r²SCAN predicts that the point defect Te_{Se}⁰ in rhombohedral BiY8Te4Se3 (R-3m) (supercell size: 32 atoms) has an average outward displacement of the defect's nearest neighbors of 0.190 angstrom and a largest host-atom relaxation distance of 0.197 angstrom. r²SCAN gives the point defect v_{Sb}⁰ (site 4 of 5) in orthorhombic ordered In0.6Ga0.2Al0.2Sb (Imm2) (supercell size: 30 atoms) an average outward displacement of the defect's nearest neighbors of -0.233 angstrom and a largest host-atom relaxation distance of 1.055 angstrom. r²SCAN gives the point defect v_{P}⁰ (site 5 of 8) in monoclinic ordered In0.375Ga0.375Al0.25P (Pm) (supercell size: 32 atoms) an average outward displacement of the defect's nearest neighbors of -0.063 angstrom and a largest host-atom relaxation distance of 0.773 angstrom. r²SCAN gives a neutral Cl vacancy (site 3 of 4) in Li3CuCl4 (R3m) (32-atom cell) an average outward displacement of the defect's nearest neighbors of -0.087 angstrom and a largest host-atom relaxation distance of 0.107 angstrom. r²SCAN gives the point defect v_{P}⁰ (site 4 of 5) in rhombohedral In7P5Sb2 (R3m) (supercell size: 42 atoms) an average outward displacement of the defect's nearest neighbors of -0.282 angstrom and a largest host-atom relaxation distance of 0.467 angstrom. r²SCAN gives the point defect v_{N}⁰ (next to 1 Ta and 5 W) in monoclinic ordered TaW1.5Mo0.5N3 (Cm) (supercell size: 36 atoms) an average outward displacement of the defect's nearest neighbors of -0.024 angstrom and a largest host-atom relaxation distance of 0.062 angstrom. r²SCAN gives a neutral In vacancy (site 3 of 3) in In6AlP7 (Cm) (28-atom cell) an average outward displacement of the defect's nearest neighbors of -0.227 angstrom and a largest host-atom relaxation distance of 0.296 angstrom. r²SCAN gives the point defect Th_{Pd}⁰ in tetragonal InPd2Th2 (P4/mbm) (supercell size: 30 atoms) an average outward displacement of the defect's nearest neighbors of 0.123 angstrom and a largest host-atom relaxation distance of 0.168 angstrom. r²SCAN gives the point defect v_{Ti}⁰ (next to 2 Al, 2 Mo and 8 Ti) in monoclinic Al3MoTi4 (Cm) (supercell size: 32 atoms) an average outward displacement of the defect's nearest neighbors of -0.012 angstrom and a largest host-atom relaxation distance of 0.136 angstrom. r²SCAN gives the point defect Ni_{La}⁰ in tetragonal AuNi3La2As4 (P-4m2) (supercell size: 30 atoms) an average outward displacement of the defect's nearest neighbors of -0.031 angstrom and a largest host-atom relaxation distance of 0.733 angstrom. PBEsol gives a neutral Li vacancy in LiDySe2 (R-3m) (28-atom cell) an average outward displacement of the defect's nearest neighbors of 0.054 angstrom and a largest host-atom relaxation distance of 0.055 angstrom. r²SCAN+D3(BJ) gives the point defect v_{Pb}⁰ (4-fold site) in trigonal ZnPbS2 (P3m1) (supercell size: 32 atoms) an average outward displacement of the defect's nearest neighbors of -0.044 angstrom and a largest host-atom relaxation distance of 0.256 angstrom. r²SCAN gives a neutral Pd vacancy (next to 2 Ir and 10 Pd) in IrPd7 (Fm-3m) (32-atom cell) an average outward displacement of the defect's nearest neighbors of -0.048 angstrom and a largest host-atom relaxation distance of 0.077 angstrom. PBEsol predicts that the point defect v_{Al}⁰ (12-fold site) in triclinic Al3Ga4Ag (P-1) (supercell size: 32 atoms) has an average outward displacement of the defect's nearest neighbors of -0.063 angstrom and a largest host-atom relaxation distance of 0.189 angstrom. r²SCAN predicts that the point defect Ba_{Ca}⁰ (next to 12 Al, 3 Ba and 1 Ca) in rhombohedral ordered Ba0.25Ca0.75Al2 (R3m) (supercell size: 48 atoms) has an average outward displacement of the defect's nearest neighbors of 0.042 angstrom and a largest host-atom relaxation distance of 0.069 angstrom. r²SCAN gives the point defect v_{Te}⁰ (site 4 of 5) in monoclinic ordered Mg0.2Hg0.6Zn0.2Te (Cm) (supercell size: 30 atoms) an average outward displacement of the defect's nearest neighbors of -0.385 angstrom and a largest host-atom relaxation distance of 0.827 angstrom. HSE06 predicts that the point defect Pb_{Sn}⁰ in orthorhombic SnPbMg2Se4 (Pmm2) (supercell size: 32 atoms) has an average outward displacement of the defect's nearest neighbors of 0.028 angstrom and a largest host-atom relaxation distance of 0.039 angstrom. r²SCAN predicts that the point defect v_{Ag}⁰ (site 2 of 5) in trigonal In3Ag5 (P3m1) (supercell size: 32 atoms) has an average outward displacement of the defect's nearest neighbors of -0.042 angstrom and a largest host-atom relaxation distance of 0.104 angstrom. HSE06 gives a neutral As-on-Ag antisite in CaAgAsO4 (Cmcm) (28-atom cell) an average outward displacement of the defect's nearest neighbors of -0.124 angstrom and a largest host-atom relaxation distance of 0.167 angstrom. r²SCAN predicts that the point defect Li_{Re}⁰ in rhombohedral ReLi2O3 (R-3c) (supercell size: 48 atoms) has an average outward displacement of the defect's nearest neighbors of 0.135 angstrom and a largest host-atom relaxation distance of 0.171 angstrom. r²SCAN gives the point defect v_{As}⁰ (site 1 of 2) in orthorhombic ordered NbAs0.25P0.75 (Pmm2) (supercell size: 32 atoms) an average outward displacement of the defect's nearest neighbors of -0.010 angstrom and a largest host-atom relaxation distance of 0.060 angstrom. r²SCAN gives the point defect v_{Mg}⁰ (site 1 of 3) in tetragonal GaCuMg6O8 (P4/mmm) (supercell size: 32 atoms) an average outward displacement of the defect's nearest neighbors of 0.117 angstrom and a largest host-atom relaxation distance of 0.153 angstrom. r²SCAN predicts that the point defect Va_{Ta}⁰ (site 2 of 2) in hexagonal V3NbTa2N6 (P-6) (supercell size: 36 atoms) has an average outward displacement of the defect's nearest neighbors of 0.058 angstrom and a largest host-atom relaxation distance of 0.119 angstrom. r²SCAN gives the point defect Te_{S}⁰ (site 2 of 4) in monoclinic ordered In1.5Ga0.5S2Te (Cm) (supercell size: 30 atoms) an average outward displacement of the defect's nearest neighbors of 0.087 angstrom and a largest host-atom relaxation distance of 0.097 angstrom.